formula & space group & case & theory & remark & result \\
\hline
reaction Ir(MeCp)(cod)* → Ir(MeCp)* + cod* on Ir(111) precovered with 5.0 O per nm² & - & 1.61 nm² cell, cod: 1,5-cyclooctadiene & rev-vdW-DF2 & this method missed its lab check on clean surfaces' barriers; the barrier may be too high, as the path starts above the reactants' lowest state; DFT didn't follow the whole path & barrier height from the adsorbed reactant to the transition state 2.27 eV; apparent activation barrier, referenced to the gas-phase reactant 0.77 eV \\
gas-phase proton-transfer reaction Ga(C2H5)(NH2)2 + NH3 → Ga(NH2)3 + C2H6 & - & - & transition-state theory with Eckart tunneling on ωB97M-V//ωB97X-D3(BJ) & this method missed its lab check on rates & common logarithm of the limiting high-pressure reaction probability per collision at 100 °C -19.2; common logarithm of the limiting high-pressure reaction probability per collision at 200 °C -16.4; common logarithm of the limiting high-pressure reaction probability per collision at 300 °C -14.3; common logarithm of the limiting high-pressure reaction probability per collision at 400 °C -12.9 \\
amorphous SiO2 with 1.4 free OH per nm² & - & etch step (*O)2SiF2 + HF(g) + NH3(g) → (*O)SiF3 + *OH + NH3(g) (HF breaking the Si-O back bond, with NH3 as the proton's relay; once the site has reacted with 1 HF), at the Si that starts bonded to F at 1.58, F at 1.58, O at 1.59 and O at 1.61 Å, whose 1.59 Å bond breaks, 1.45 nm² cell & r²SCAN+rVV10 & one patch of a glass that a learned potential made; one site of one small amorphous model; the surface is metastable, as it has a lower form & pre-reaction highest occupied energy level of the slab with respect to vacuum -8.19 eV; pre-reaction lowest unoccupied energy level of the slab with respect to vacuum -2.19 eV \\
H/Si(100)-(2×1) (1 ML, one H per dimer atom) & - & O atom (bonded to 2 Si of the surface) of reacted MoOCl4 (split into Cl4Mo (on H) and O (on Si)), θ = 0.85 nm⁻² & HSE06 ΔSCF on r²SCAN+rVV10 geometries & its lab check passed, but had no case like this; other products may be lower & O 1s binding energy (referenced to the vacuum level of the adsorbate-free surface, calibrated to one measured line) 535.98 eV \\
reaction SiH2Cl2* → SiHCl2* + H* on Si-terminated PtSi(011) (axes b < a < c) precovered with 3.8 CH2CHCH2 per nm² & - & slab area 1.58 × 10⁻¹⁴ cm² per cell & rev-vdW-DF2 & this method missed its lab check on clean surfaces' barriers & barrier height from the adsorbed reactant to the transition state 0.78 eV; reverse Ea relative to isolated adsorbed products 1.34 eV; apparent activation barrier, referenced to the gas-phase reactant 0.36 eV \\
cubic carbon & Fd-3m, No. 227 & pair made of a substitutional Mg atom and a substitutional Be atom (MgC–BeC), charge 0, spin 1, about C3v symmetry, nucleus: Be with 6 C at 1.63 to 1.89 Å and 1 Mg at 1.90 Å, part of the defect, 3.47 Å from the atom with the most spin & r²SCAN on HSE06 geometries & - & isotropic part of the beryllium-9 hyperfine coupling tensor 0.64 MHz; ⁹Be dipolar HFC constant A_dip (A∥ = A_iso + 2A_dip) -0.09 MHz; quadrupole interaction constant eQV_zz/h for ⁹Be 1.84 MHz; integrated spin magnetization in the atom's Voronoi volume 0.006 electrons \\
gaseous CoCl2(NMe3) & - & name: dichloro(trimethylamine)cobalt & binary-encounter-Bethe (BEB) theory on Hartree-Fock orbitals with an ωB97M-V threshold & not checked against measurements & total ionisation cross section σ_ion for 10 eV electrons 0.0163 Å²; total ionisation cross section σ_ion for 12 eV electrons 0.314 Å²; total ionisation cross section σ_ion for 15 eV electrons 2.17 Å² \\
interstitial oxygen near the interface between amorphous HfO2 and the underlying amorphous Al2O3 & - & a-Al2O3 side, 5.5 Å from interface 1, nearest neighbors 1 Al and 1 O (q = +1), 3 Al (q = -2) & TASK & one site in one model; a metastable level in HSE06; not converged with the cell's size; the same calculation in HSE06 missed its lab check & defect level (-1/-2) above EV of a-HfO2 1.07 eV \\
hydroxylated wurtzite ZnO(0001) (5.6 bridging OH nm⁻²) & - & reaction O-SnMe3* + H2O → O-SnMe2(OH)* + CH4 (co-reactant's ligand exchange; following O-H* + SnMe4 → O-SnMe3* + CH4; the grafted Sn is bonded to one O of the surface), slab model with a 1.08 nm² lateral cell & HSE06-D3(BJ)//r²SCAN+rVV10 & r2SCAN+rVV10 missed its lab check on barriers; a higher saddle may lie on the way; the barrier may be largely the molecule's release from another site; the polar slab has an unscreened field; the saddle covers only a later part of the step & Ea from the adsorbed state 1.34 eV; ΔETS with reactants at infinite separation as reference 0.10 eV \\
amorphous multicomponent oxide with In, Ga and Zn cations in a mole ratio of 5:1:6 & - & In atom (bonded to 4 O; to 5 O without the defect; 2.31 Å from the defect) at an O vacancy (charge +2; the missing O was bonded to 2 In and 2 Zn; nearest metals Zn at 2.1 Å, In at 2.2 Å, In at 2.3 Å, Zn at 2.4 Å and Zn at 3.2 Å) & LAK on r²SCAN geometries & such values missed their lab check, which had only other elements; a learned potential made the glass & nuclear quadrupole interaction constant C_Q(¹¹⁵In) -212 MHz \\
Si-doped GaAlAs2 (P-4m2, 3.12% of Ga sites substituted, 3.4×10²⁰ cm⁻³) & - & ordered alloy, neutral dopants in a periodic supercell, undoped r2SCAN lattice parameters, without SOC & r2SCAN & not checked against measurements; the sampled k-points may miss some valleys & EF − EC 0.344 eV \\
tetragonal germanium oxide & - & substitutional Au on the Ge site (AuGe), lowest-energy configuration for each charge state & DD-r²SCAN & not checked against measurements & E(1+/0) - E_VBM 2.54 eV; pressure coefficient of the energy separation from the VBM up to the (+1/0) level 25 meV/GPa; pressure derivative of the (+1/0) level depth below the conduction-band minimum 27 meV/GPa \\
Ta at an Hf site in a-Hf41Si11N48 & - & mean of the per-site values & r2SCAN & not checked against measurements; a learned potential made the glass; the electronic state varies in some hops; sites were chosen for an easy hop of the host's atom & migration energy for exchange with a neighbouring Hf vacancy 1.84 eV; Q − Q_self for the vacancy hop, with Hf as the self-diffusing atom (barrier difference less binding) 0.20 eV \\
niobium volume diffusion in crystalline fcc rhodium & - & - & RPBE & the same calculation in r2SCAN missed its lab check & Em of the Nb–vacancy complex on Rh sites 1.83 eV \\
cubic AlOs & Pm-3m, No. 221 & Sn diffusing by the vacancy mechanism, Al-site substitutional–vacancy pair, vacancy also on the Al site & r2SCAN & not checked against measurements; in the lowest pair an atom of Os has filled the Al vacancy and left its own site empty & solute–vacancy binding enthalpy at 0 K (positive when the pair is bound) 0.51 eV \\
hydroxylated monoclinic ZrO2(-111), with 4.5 bridging OH per nm² & - & surface O atom (bonded to Zr, and to Zr of the adsorbate; 0.6 Å above the adsorbate-free surface's top heavy atom) beside the adsorbed product of the step (O)2Zr(NEtMe)2* + H2O → (O)2Zr(NEtMe)(OH)* + HNEtMe (earlier: Zr(NEtMe)4 binds at O-H and loses NEtMe as HNEtMe, then the grafted group loses NEtMe as HNEtMe to another O-H), coverage 0.75 per nm² & PBEsol ΔSCF on r²SCAN+rVV10 geometries & its lab check passed, but had no case like this; the product may have lower forms & O 1s binding energy (referenced to the vacuum level of the adsorbate-free surface, calibrated to one measured line) 533.96 eV; O 1s core-level shift with respect to the substrate line -0.87 eV \\